Calculated properties

[HSE06 (relaxed in HSE06)] O-vacancy defect in low-density a-InGaZnO4 (4.75 g cm⁻³), 168-atom supercell, sample 3, EF at the CBM, referenced to ½O2 (remark: a learned potential made the glass; not checked against measurements): E_f at the most stable site (q = +2) = 2.69 eV, E_f at the most stable site (q = 0) = 2.29 eV